Within r2SCAN, In5P3As2 in Cm, no. 8 (uniaxially strained by +2.4% along [010]) is found to have an energy relative to the unstrained structure of 4.042 meV per atom and a uniaxial stress (tension positive) of 1.992 GPa.
layered CoLiO2 (under biaxial strain of -1% in the (11-20) plane) was studied in PET-MAD-S 1.6 (machine-learned potential), where its energy relative to the unstrained structure equals 1.580 meV per atom and its average in-plane normal stress (+ tensile, − compressive) equals -3.277 GPa.
A sheet of BiSbSeTe2 (+4% biaxial strain in its plane) was studied in LDA, where its energy relative to the unstrained structure equals 24.85 meV per atom and its average in-plane stress (tensile positive) equals 2.972 N/m.
Within MACE-MPA-0+D3(BJ) (machine-learned potential), MoW3S2Se6 in Pm, no. 6 (uniaxially strained by +1.5% along [010]) is found to have an energy relative to the unstrained structure of 2.732 meV per atom and a uniaxial stress (tension positive) of 2.858 GPa.
Within SevenNet-0 (machine-learned potential), WMoO6 in P4cc (+0.75% uniaxial strain along [001]) is found to have an energy relative to the unstrained structure of 0.342 meV per atom and a uniaxial stress (tension positive) of 0.993 GPa.
Within PBEsol, Pb3S2Se in P-3m1, no. 164 (uniaxially strained by +0.75% along [0001]) is found to have an energy relative to the unstrained structure of 0.233 meV per atom and a uniaxial stress (tension positive) of 0.390 GPa.
the lithium vanadium selenide Li2VSe2 in Fmm2, no. 42 (under biaxial strain of +2% in the (001) plane, other dimensions fixed) was studied in PBEsol (remark: doubtful), where its energy relative to the unstrained structure equals 4.176 meV per atom.
Within PBEsol, gamma-WO3 (under biaxial strain of +2% in the (001) plane, other dimensions fixed) is found to have an energy relative to the unstrained structure of 5.224 meV per atom and an average in-plane normal stress (+ tensile, − compressive) of 4.193 GPa.
Within WC, tetragonal SiS2 in I-42d (-0.8% biaxial strain in the (001) plane) is found to have an energy relative to the unstrained structure of 0.339 meV per atom and an average in-plane normal stress (+ tensile, − compressive) of -0.166 GPa.
Within SevenNet-l3i5 (machine-learned potential), antifluorite Be2Si (under biaxial strain of -0.5% in the (001) plane) is found to have an energy relative to the unstrained structure of 0.100 meV per atom and an average in-plane normal stress (+ tensile, − compressive) of -0.259 GPa.
the Ti-W compound Ti2W5 in Fmmm, no. 69 (uniaxially strained by -0.75% along [001]) was studied in EAM (force field), where its energy relative to the unstrained structure equals 0.897 meV per atom and its uniaxial stress (tension positive) equals -2.324 GPa.
tetragonal TiPbO3 (under biaxial strain of -1% in the (110) plane) was studied in PBEsol, where its energy relative to the unstrained structure equals 1.836 meV per atom and its average in-plane normal stress (+ tensile, − compressive) equals -2.051 GPa.
Au3AgIn in P3m1 (-2% biaxial strain in the (0001) plane) was studied in PET-OMat-S (machine-learned potential), where its energy relative to the unstrained structure equals 5.559 meV per atom and its average in-plane normal stress (+ tensile, − compressive) equals -2.106 GPa.
Within PET-MAD-S 1.6 (machine-learned potential), wurtzite MgTe in P63mc (+2.4% biaxial strain in the (11-20) plane, other dimensions held) is found to have an energy relative to the unstrained structure of 9.502 meV per atom and an average in-plane normal stress (+ tensile, − compressive) of 1.791 GPa.
Within PBE, the copper aluminum telluride CuAlTe2 in P3m1, no. 156 (under biaxial strain of -2% in the (0001) plane) is found to have an energy relative to the unstrained structure of 6.867 meV per atom and an average in-plane normal stress (+ tensile, − compressive) of -2.071 GPa.
ZrPb2GeO6 in Amm2, no. 38 (under biaxial strain of -1.2% in the (100) plane) was studied in PBEsol, where its energy relative to the unstrained structure equals 1.871 meV per atom and its average in-plane normal stress (+ tensile, − compressive) equals -1.630 GPa.
YCuTe2 in P3m1 (-1.2% biaxial strain in the (10-10) plane) was studied in LDA, where its energy relative to the unstrained structure equals 2.592 meV per atom and its average in-plane normal stress (+ tensile, − compressive) equals -1.313 GPa.
Within PET-MAD-S 1.6 (machine-learned potential), layered perovskite MoSr2O4 in I4/mmm, no. 139 (uniaxially strained by +1.2% along [110]) is found to have an energy relative to the unstrained structure of 0.907 meV per atom and a uniaxial stress (tension positive) of 1.642 GPa.
Within PET-OMAD-S+D3(BJ) (machine-learned potential), SnGeSb4Te8 in Cm, no. 8 (under biaxial strain of -1.5% in the (100) plane) is found to have an energy relative to the unstrained structure of 1.915 meV per atom and an average in-plane normal stress (+ tensile, − compressive) of -0.709 GPa.
SiGe7 in P3m1 (-3% uniaxial strain along [0001]) was studied in PBEsol (remark: doubtful), where its energy relative to the unstrained structure equals 9.010 meV per atom.
the zirconium titanium silicide ZrTi3Si4 in Pm, no. 6 (under biaxial strain of -0.75% in the (001) plane) was studied in PET-OMat-S (machine-learned potential), where its energy relative to the unstrained structure equals 1.416 meV per atom and its average in-plane normal stress (+ tensile, − compressive) equals -1.966 GPa.
the osmium ruthenium arsenide OsRuAs4 in P2/m, no. 10 (+1.5% [001] uniaxial strain, lateral dimensions fixed) was studied in PET-MAD-S 1.6 (machine-learned potential), where its energy relative to the unstrained structure equals 4.497 meV per atom and its uniaxial stress (tension positive) equals 5.451 GPa.
ZrSi5N8 in Pm, no. 6 (under biaxial strain of +1.5% in the (010) plane) was studied in PET-OMAD-S (machine-learned potential), where its energy relative to the unstrained structure equals 7.038 meV per atom and its average in-plane normal stress (+ tensile, − compressive) equals 6.402 GPa.
Within r2SCAN, the indium gallium arsenide In5GaAs6 in Cm, no. 8 (under biaxial strain of +3.6% in the (001) plane, other dimensions fixed) is found to have an energy relative to the unstrained structure of 28.85 meV per atom and an average in-plane normal stress (+ tensile, − compressive) of 4.340 GPa.
the scandium aluminum oxide ScAlO3 in C2/m, no. 12 (under biaxial strain of +0.8% in the (001) plane) was studied in PBE, where its energy relative to the unstrained structure equals 1.493 meV per atom and its average in-plane normal stress (+ tensile, − compressive) equals 2.573 GPa.
Within PBE, TaTe4 in P4/mcc (-1.2% biaxial strain in the (001) plane) is found to have an energy relative to the unstrained structure of 2.667 meV per atom and an average in-plane normal stress (+ tensile, − compressive) of -1.153 GPa.
Within PBEsol, TaCu3Se2S2 in Cmm2, no. 35 (under biaxial strain of +2% in the (001) plane) is found to have an energy relative to the unstrained structure of 4.907 meV per atom and an average in-plane normal stress (+ tensile, − compressive) of 1.942 GPa.
the yttrium indium nitride YIn3N4 in Cmmm, no. 65 (under biaxial strain of +1.5% in the (100) plane, other dimensions fixed) was studied in PBE, where its energy relative to the unstrained structure equals 6.689 meV per atom and its average in-plane normal stress (+ tensile, − compressive) equals 5.335 GPa.
half-Heusler NiHfSi (under biaxial strain of -2.25% in the (001) plane, other dimensions fixed) was studied in PBE, where its energy relative to the unstrained structure equals 20.21 meV per atom and its average in-plane normal stress (+ tensile, − compressive) equals -9.278 GPa.
Within PBEsol, the tantalum oxide Ta2O5 in Pmm2, no. 25 (+1.5% [100]/[001] shear strain) is found to have an energy relative to the unstrained structure of 0.629 meV per atom and a τ of 1.084 GPa.
Within r2SCAN, the barium strontium titanium oxide BaSr2Ti3O9 in P-3m1, no. 164 (under biaxial strain of -0.5% in the (0001) plane) is found to have an energy relative to the unstrained structure of 0.901 meV per atom and an average in-plane normal stress (+ tensile, − compressive) of -2.029 GPa.
Within PET-OMat-S (machine-learned potential), the Ba-In-Al compound BaIn2Al2 in Imm2, no. 44 (under biaxial strain of +3.6% in the (001) plane) is found to have an energy relative to the unstrained structure of 10.59 meV per atom and an average in-plane normal stress (+ tensile, − compressive) of 1.411 GPa.